{"compound": "polar orthorhombic (Pca21) ZrO2 with La on 6.25% of the cation sites and compensating vacancies on 1.56% of the O sites", "system": "(111) film at -1% biaxial strain, one quasi-random Zr30La2O63 cell, single domain, axis 1 the long one and 3 along the polarization as counted from fluorite", "method": "r2SCAN meta-GGA", "remark": "not checked against measurements", "elastic stiffness constant C44 [GPa]": 82, "elastic stiffness constant C55 [GPa]": 72, "elastic stiffness constant C66 [GPa]": 105}
{"compound": "reactant complex (RC) of MoOF₄ + HOSiH₂OSiH₂OH → Mo(OSiH₂OSiH₂OH)(OH)F₄ (gas phase)", "system": "singlet; path: proton relay through the neighboring OH; second reactant: a molecular model of a pair of neighbouring silanols; surface modeled: silica", "method": "ωB97X-D3(BJ)", "interatomic distance R(H-O) for the bond cleaved during the reaction [Å]": 0.97, "separation of the molybdenum and oxygen atoms between which the reaction forms a bond [Å]": 2.37, "Mo–O Mayer BO (bond made in the reaction)": 0.28, "r(H–O) for the shorter of the bonds formed in the reaction [Å]": 2.53, "Mayer bond order of the shorter H-O bond formed in the reaction": 0.03, "internuclear distance R(H–O) for the longer bond formed on going from reactants to products [Å]": 4.53}
{"compound": "gas-phase reaction CH3CH(CH3)CHC(CH3)CH3 → CH3C(CH3)CC(CH3)CH3 + H2", "method": "RPBE//PBE0-D3(BJ)", "remark": "not checked against measurements", "molar enthalpy of reaction at 298 K [kJ/mol]": 120.9}
{"compound": "amorphous HfO2 with 6.7 OH per nm²", "system": "surface Hf atom (bonded to 6 O, and to Cl of the adsorbate; 1.4 Å below the adsorbate-free surface's top heavy atom) beside intact adsorbed TaCl5, coverage 0.84 per nm²", "method": "HSE06 ΔSCF on r2SCAN+rVV10 geometries", "remark": "its lab check passed, but had no case like this; one small patch, and a learned potential made the glass; its calibration, in a metal, may not carry over; a bond of the surface opens; less sure for a transition metal in a compound", "EB(Hf 4f7/2) (adsorbate-free surface E_vac = 0, calibrated to one experimental line) [eV]": 21.31}
{"compound": "GeH⁺ formation from gas-phase GeH₂ (e⁻ + GeH₂ → GeH⁺ + H + 2e⁻)", "method": "B2GP-PLYP-D3(BJ)//ωB97X-D3(BJ)", "remark": "not checked against measurements", "reaction threshold energy from thermochemistry at 0 K [eV]": 10.57}
{"compound": "β-Si₃N₄(0001) with 6.0 NH₂/nm² and 6.0 NH/nm²", "system": "band of the N-H stretch of weakly hydrogen-bonded NH bonded to two Si (2 modes per cell) at the reacting site before the step N-H* + SiH2I2 → N-SiH2I* + HI, 1.5 nm² per periodic cell", "method": "DFT (PBEsol)", "remark": "not checked against measurements; rough, from few k-points", "in-plane IR intensity per cell (x + y) [km/mol]": 850}
{"compound": "gaseous SnHMe2", "system": "name: hydridodimethyltin", "method": "CCSD(T)//ωB97X-D3(BJ)", "remark": "not checked against measurements", "vertical ionization potential [eV]": 7.53, "adiabatic ionization energy [eV]": 6.71, "vertical electron affinity [eV]": 1.01, "EA_adiab [eV]": 1.66, "vertical detachment energy of the anion [eV]": 2.07}
{"compound": "surface reaction CCO_ads → C2_ads + O_ads on single-crystal Ru(0001)", "method": "rev-vdW-DF2", "length of the breaking C-O bond in the transition state [Å]": 1.78, "transition-state imaginary-mode wavenumber with immobile slab atoms, sign dropped [cm^-1]": 506, "transition-state net Bader charge of the adsorbate [e]": -1.38, "ZPVE correction to the forward barrier height [eV]": -0.09}